DFT results

| formula | symmetry | functional | result |
|---|---|---|---|
| CrRhTa<sub>2</sub>V<sub>2</sub> | Cm | PET-OMat-S (machine-learned potential) | shear modulus (Hill average) 74.07 GPa; Young's modulus (Hill average) 198.6 GPa; highest zone-centre vibration of the computed cell 288.3 cm⁻¹; energy relative to the Amm2 order 12.69 meV/atom; Poisson's ratio (Hill average) 0.341; longitudinal speed of sound in a polycrystal 5.161 km/s |
| Ni<sub>5</sub>Pd<sub>4</sub>Pt | C2/m | SevenNet-0 (machine-learned potential) | shear modulus (Hill average) 46.15 GPa; Young's modulus (Hill average) 128.4 GPa; Poisson's ratio (Hill average) 0.392; longitudinal speed of sound in a polycrystal 4.764 km/s; transverse speed of sound in a polycrystal 2.011 km/s; elastic Debye temperature 285.7 K |